Simulation summary

r2SCAN on r2SCAN+rVV10 geometries run on freestanding HfO₂ thin film with (111) surfaces and 5 cation layers derived from the cubic P4̄3m structure, with 2 × (O replaced by 2 F) on each face per 44 Å² cell (remark: not checked against measurements) finished: energy of the uncleaved crystal above the bulk monoclinic phase (space group P21/c) = 176.4 meV per cation